Calculated properties

Formula & Symmetry & Theory & Frequency of the lowest Γ-point optical mode (negative values denote imaginary frequencies) [1/cm] \\
\hline
Li2TaPO6 & P4/m & SevenNet-l3i5 (machine-learned potential) & -543.3 \\